r2SCAN gives CuPtNi (space group #129) a N_3d(E_F) of Ni in states/(eV·Ni atom) of 0.81, a N_5d(E_F) of Pt in states/(eV·Pt atom) of 0.41 and a N_3d(E_F) of Cu in states/(eV·Cu atom) of 0.12.
r2SCAN predicts that Pd4Au5Zn (space group P4/mmm) has a nearest-neighbour Au–Zn distance of 2.69 angstrom and a nearest-neighbour Pd–Au distance of 2.80 angstrom.
r2SCAN gives Au7Cu2 (space group #162) a computed band gap of 0.00 eV.
r2SCAN gives Sn12Ni4Y (space group #204) a nearest-neighbour Ni–Sn distance of 2.54 angstrom and a nearest-neighbour Y–Sn distance of 3.43 angstrom.
r2SCAN gives GaZn3Au4Ba2 (space group #115) a computed band gap of 0.00 eV.
r2SCAN gives Sn3PdRh2Mg3 (space group #189) a N(E_F) with SOC of 0.21 per eV per atom.
r2SCAN gives AlCu2La8 (space group #12) a nearest-neighbour La–Cu distance of 2.82 angstrom and a nearest-neighbour La–Al distance of 3.26 angstrom.
r2SCAN gives Bi2Pd8Te (space group #12) a plasma frequency of 4.03 eV, a root-mean-square Fermi velocity of 5.44 ×10⁵ m/s, a ρλ of 17.4 ×10⁻¹⁶ Ω m², a smallest principal plasma frequency of 3.05 eV, a maximum plasma frequency of 4.62 eV and a ρλ product along the best axis of 13.6 ×10⁻¹⁶ Ω m².
r2SCAN+rVV10 gives TlCaGeCl5 (space group C2/c) an average QTAIM charge of Tl of 0.77 e, an average QTAIM charge of Ca of 1.61 e, an average QTAIM charge of Ge of 1.17 e and an average QTAIM charge of Cl of -0.71 e.
r2SCAN predicts that Cs2RbKF4 (space group P2/m) has a volume of 23.8 Å³/atom.
r2SCAN gives BaSr4O5 (space group C2/m) a C44 of 50.8 GPa, a C55 of 54.3 GPa, a C66 of 57.3 GPa, a C15 of -2.3 GPa, a C25 of -4.4 GPa and a C35 of 4.9 GPa.
r2SCAN+U gives In3Hg2CeCl6 (space group #12) a site-projected magnetic moment of Ce of 0.99 μ_B.
HSE06 gives brackebuschite (Pb2MnV2O9H) a computed E_g^dir of 2.60 eV and a computed band gap including spin-orbit coupling of 2.56 eV.
r2SCAN+U predicts that alpha-NpNa2O4 has a heat of formation of -2.63 eV per atom. As measured, it has a formation enthalpy of -2.6115 eV/atom (α, 298.15 K).
r2SCAN predicts that BaP4O11 (space group #14) has an E_hull of 14 meV per atom, a cohesive energy of the solid of 5.39 eV per atom and a D_calc of 2.58 g/cm^3.
r2SCAN+rVV10 gives AlPTe4 (space group #112) a volume of 34.7 Å³/atom.
r2SCAN gives Y2Pd4InSn3 (space group P-4m2) an interband part of Im ε(ω) at a photon energy of 0.5 eV of 55, an interband part of Im ε(ω) at a photon energy of 0.75 eV of 32, an interband part of Im ε(ω) at a photon energy of 1 eV of 23, an interband part of Im ε(ω) at a photon energy of 1.25 eV of 17, an interband part of Im ε(ω) at a photon energy of 1.5 eV of 13 and an interband part of Im ε(ω) at a photon energy of 2 eV of 10.
r2SCAN gives RbBi2F8 (space group C2/m) a Rb 4p electron count per atom (filled states) of 6.0, a DOS-weighted average of E − E_F over occupied Rb 4p states of -7.59 eV, a Bi 6s electron count per atom (filled states) of 1.7, a DOS-weighted average of E − E_F over occupied Bi 6s states of -7.51 eV, a Bi 6p electron count per atom (filled states) of 0.9 and a DOS-weighted average of E − E_F over occupied Bi 6p states of -4.48 eV.
r2SCAN predicts that GaSc2YC (space group #123) has a ratio of absorption cross-section to particle volume for a small sphere suspended in water at wavelengths of 400 to 700 nm of 12 μm²/μm³ and a ratio of absorption cross-section to particle volume for a small sphere suspended in water at wavelengths of 700 to 1350 nm of 3.9 μm²/μm³.
r2SCAN gives Pd2Pt3In2 (space group C2/m) (remark: metallic, and in good metals electrons carry most of the heat) a Pugh ratio (K/G) of 4.85, a longitudinal elastic wave velocity (v_l) of 3.91 km s⁻¹, a transverse sound velocity of 1.57 km s⁻¹, an average acoustic velocity of 1.78 km s⁻¹, a Debye temperature θ_D of 208 K and a minimum lattice thermal conductivity of 0.61 W/m·K.
r2SCAN predicts that Co2MnSi (space group P4/mmm) has a Mn quadrupolar coupling constant C_Q (absolute value) of 30.9 MHz, a highest pure quadrupole resonance frequency of manganese of 9.27 MHz, an electric field gradient V_zz at Si of 2.04 ×10²¹ V/m² and a η_Q(Si) of 0.00.
HSE06 predicts that NiRb3O3 (space group #12) has a max abs(m) in Ni atomic spheres of 1.91 μ_B and a max abs(m) in O atomic spheres of 0.33 μ_B.
r2SCAN predicts that CaYAg2 (space group P4/mmm) has a N_3d(E_F) of Ca in states/(eV·Ca atom) of 0.57, a N_4d(E_F) of Y in states/(eV·Y atom) of 1.04 and a N_4d(E_F) of Ag in states/(eV·Ag atom) of 0.054.
r2SCAN predicts that Au3Ag2Mg (space group #65) has a 450 nm reflectance of 70 %, a 550 nm reflectance of 75 %, a 633 nm reflectance of 83 % and a 650 nm reflectance of 84 %.